MoO2Br2 adsorbed on a full inhibitor layer of bis(dimethylamino)dimethylsilane (bound by SiMe2(NMe2)2 + H* → SiC4H12N* + C2H7N; 1.8 per nm²) on a-Al2O3 (7.2 OH/nm²) (1.11 nm² of surface per supercell) was studied in optB88-vdW//r2SCAN+rVV10 (remark: not checked against measurements; includes a rearrangement of the surface; one patch of a glass that a learned potential made; the slab has a lower form), where its molecular adsorption energy (negative if bound) equals -1.26 eV.
Within HSE06-D3(BJ)//r2SCAN+rVV10, MoCl5 adsorbed on HfO2 (amorphous, bare surface) (1.19 nm² of surface per supercell) (remark: not checked against measurements; one patch of a glass that a learned potential made) is found to have a molecular adsorption energy (negative if bound) of -3.57 eV.
(cyclopentadienyl)trimethoxohafnium adsorbed on a full inhibitor layer of acetic acid (bound by AcOH → C2H3O2* + ½ H2; 7.4 per nm²), less one molecule per cell, on bare W(110) surface (1.48 nm² of surface per supercell) was studied in optB88-vdW//r2SCAN+rVV10 (remark: not checked against measurements), where its molecular adsorption energy (negative if bound) equals -0.49 eV.
Within r2SCAN+rVV10, MoO2Cl2 adsorbed on a full inhibitor layer of tris(dimethylamino)(methyl)silane (bound by SiMe(NMe2)3 + H* → SiC5H15N2* + C2H7N; 1.4 per nm²) on a-SiO2 (4.1 OH/nm²) (1.45 nm² of surface per supercell) (remark: not checked against measurements; one patch of a glass that a learned potential made; the slab has a lower form) is found to have a molecular adsorption energy (negative if bound) of -0.64 eV.
Bis(2,4-dimethylpentadienyl)ruthenium adsorbed on hydroxylated monoclinic ZrO2(-111) with 4.5 bridging OH nm⁻² (1.33 nm² of surface per supercell) was studied in ωB97M-V//r2SCAN+rVV10 (remark: not checked against measurements), where its molecular adsorption energy (negative if bound) equals -1.22 eV.
Within r2SCAN+rVV10, MoCl5 adsorbed on a full inhibitor layer of (dimethylamino)trimethylsilane (bound by SiMe3(NMe2) + H* → SiC3H9* + C2H7N; 2.8 per nm²), less one molecule per cell, on Cu2O(100) with 5.6 bridging OH per nm² (a model of copper's native oxide) (1.43 nm² cell) (remark: not checked against measurements) is found to have a molecular adsorption energy (negative if bound) of -2.44 eV.
Tricarbonyl(trimethylenemethane)ruthenium adsorbed on amorphous Ta2O5 with 4.7 OH per nm² (1.27 nm² cell) was studied in rev-vdW-DF2//r2SCAN+rVV10 (remark: not checked against measurements; one patch of a glass that a learned potential made; the slab has a lower form), where its molecular adsorption energy (negative if bound) equals -0.75 eV.
Within r2SCAN+rVV10, tetrakis(dimethylamido)hafnium adsorbed on a full inhibitor layer of benzenethiol (bound by PhSH → C6H5* + S* + ½ H2; 1.9 per nm²), less one molecule per cell, on bare Ru(0001) surface (1.57 nm² of surface per supercell) (remark: not checked against measurements) is found to have a molecular adsorption energy (negative if bound) of -1.79 eV.
Bis(cyclopentadienyl)ruthenium adsorbed on bare Cu(111) surface (0.88 nm² of surface per supercell) was studied in RPBE//r2SCAN+rVV10 (remark: not checked against measurements), where its molecular adsorption energy (negative if bound) equals 0.45 eV.
Within r2SCAN+rVV10, RuO4 adsorbed on a full inhibitor layer of butanethiol (bound by BuSH → C4H9S* + ½ H2; 5.6 per nm²) on clean TiN (100) facet (1.78 nm² of surface per supercell) (remark: not checked against measurements; the reference layer relaxed to a lower form) is found to have a molecular adsorption energy (negative if bound) of -0.60 eV.
Bis(tert-butylimido)bis(dimethylamido)molybdenum adsorbed on a full inhibitor layer of (dimethylamino)trimethylsilane (bound by SiMe3(NMe2) → SiC5H14N* + ½ H2; 2.0 per nm²) on bare Mo(110) surface (1.54 nm² of surface per supercell) was studied in optB88-vdW//r2SCAN+rVV10 (remark: not checked against measurements; includes a rearrangement of the surface; the inhibitors move aside, over an unknown barrier), where its molecular adsorption energy (negative if bound) equals -1.24 eV.
Within optB88-vdW//r2SCAN+rVV10, PCl3 adsorbed on non-crystalline Si3N4 with 4.3 surface NH2 and 4.3 surface NH per square nanometer (1.16 nm² of surface per supercell) (remark: not checked against measurements; one patch of a glass that a learned potential made; the adsorbed molecule has a nearly broken bond; the slab has a lower form) is found to have a molecular adsorption energy (negative if bound) of -1.00 eV.
Within optB88-vdW//r2SCAN+rVV10, HfCl4 adsorbed on a full inhibitor layer of ethanol (bound by EtOH + OH* → C2H5O* + H2O; 4.1 per nm²), less one molecule per cell, on a-TiO2 (4.1 OH/nm²) (1.46 nm² of surface per supercell) (remark: not checked against measurements; includes a rearrangement of the surface; one patch of a glass that a learned potential made) is found to have a molecular adsorption energy (negative if bound) of -1.98 eV.
SiH4 adsorbed on Si0.5Ge0.5(100)-(2×1), with one Cl on each dimer atom (1.22 nm² cell) was studied in ωB97M-V//r2SCAN+rVV10 (remark: not checked against measurements; one random arrangement of the alloy), where its molecular adsorption energy (negative if bound) equals -0.16 eV.
Within r2SCAN+rVV10, tetrakis(dimethylamido)hafnium adsorbed on a full inhibitor layer of (dimethylamino)trimethylsilane (bound by SiMe3(NMe2) + H* → SiC3H9* + C2H7N; 2.7 per nm²) on a-WO3 surface (4.1 OH nm⁻²) representing the native oxide of tungsten (1.46 nm² of surface per supercell) (remark: not checked against measurements; one patch of a glass that a learned potential made) is found to have a molecular adsorption energy (negative if bound) of -0.67 eV.
Within r2SCAN+rVV10, SiH4 adsorbed on adsorbate-free Ge(100) with p(2×2) dimer buckling (1.28 nm² of surface per supercell) is found to have a molecular adsorption energy (negative if bound) of -0.37 eV.
Within rev-vdW-DF2//r2SCAN+rVV10, PH3 adsorbed on Cl-passivated Si(100)-2×1 with each dimer atom bonded to one Cl (1.18 nm² of surface per supercell) (remark: not checked against measurements) is found to have a molecular adsorption energy (negative if bound) of -0.14 eV.
Tetrakis(tert-butoxo)hafnium adsorbed on OH-terminated a-MoO3 (4.1 OH/nm²) as a model for molybdenum native oxide (1.46 nm² of surface per supercell) was studied in r2SCAN+rVV10 (remark: not checked against measurements; one patch of a glass that a learned potential made), where its molecular adsorption energy (negative if bound) equals -1.41 eV.